Calculated properties

According to PET-OMat-S (machine-learned potential), hexagonal Mn6AlBSb (P-6, no. 174) has an incompressibility of 105 GPa.

According to SevenNet-l3i5 (machine-learned potential), trigonal CuCd2ZnO4 (P3m1, no. 156) has an incompressibility of 109 GPa.

According to PET-OMat-S (machine-learned potential), hexagonal NbW2C3 (P-6m2, no. 187) (P3m1 site ordering, fraction of unlike pairs = 33%) has an incompressibility of 257 GPa.

At the MACE-MPA-0 (machine-learned potential) level, tetragonal TiHf2C2N (I4mm, no. 107) shows an incompressibility of 275 GPa.

At the GGA-PBE level, tetragonal InGa2YN4 (P-42m, no. 111) shows an incompressibility of 133 GPa.

At the SevenNet-l3i5 (machine-learned potential) level, Mg3Zn2S3Se2 (R3m) shows an incompressibility of 55 GPa.

In the lab, Rh (Fm-3m) shows a bulk modulus of 270.4 GPa (300 K). At the GFN1-xTB (tight binding) level, cubic metallic rhodium (Rh) (Fm-3m, no. 225) shows an incompressibility of 194 GPa.

At the GGA-PBEsol level, tetragonal PbWSe4 (I4_1/a, no. 88) shows an incompressibility of 36 GPa.

At the PET-OMAD-S+D3(BJ) (machine-learned potential) level, hexagonal ordered GaTe0.5Se0.5 (P-6m2, no. 187) shows an incompressibility of 37 GPa.

According to MACE-MPA-0 (machine-learned potential), monoclinic ordered Mg0.375Cd0.125Zn0.5Te (Pm, no. 6) has an incompressibility of 40 GPa.

At the SevenNet-0 (machine-learned potential) level, monoclinic Cd2SeSO8 (Pm, no. 6) shows an incompressibility of 53 GPa.

At the SevenNet-l3i5 (machine-learned potential) level, rhombohedral CdPtH6 (R-3, no. 148) shows an incompressibility of 19 GPa.

At the SevenNet-l3i5 (machine-learned potential) level, orthorhombic Mg14SiPb (Amm2, no. 38) shows an incompressibility of 37 GPa.

Measurements on ZnTe (F-43m) find a bulk modulus of 51 GPa (zincblende). At the PW91 level, ZnTe (F-43m) shows an incompressibility of 44 GPa.

According to rev-vdW-DF2, CuSnO2 (P4mm) has an incompressibility of 35 GPa.

At the GGA-PBE level, tetragonal In2TiMoO6 (P4/mmm, no. 123) shows an incompressibility of 164 GPa.